Simulation summary

compound  case  method  ΔH_sol(Hf on Ru site) [eV]  enthalpy of solution of Hf substituting for Ru at the solubility limit [eV]  Hf_Ru defect relaxation volume ΔV_rel [Å³]  Hf_Ru–vacancy binding energy [eV]
orthorhombic ruthenium diboride  dilute Hf impurity  r²SCAN  -0.78  2.43  4.9  0.14